With r2SCAN+U+rVV10, we obtain for chalcophanite (ZnMn3O7·3H2O) a NV (300 K) of 6.7e+20 per cm³, an energy separation to the next valence band of the same spin of 0.00 eV and a depth of the opposite-spin valence-band top below the VBM of 0.42 eV.
Calculations on BaWF7 in P21/m with r2SCAN+U yield an absolute difference between majority- and minority-spin VBM energies of 3.07 eV and a fully spin-polarised energy range at the bottom of the conduction band of 0.63 eV.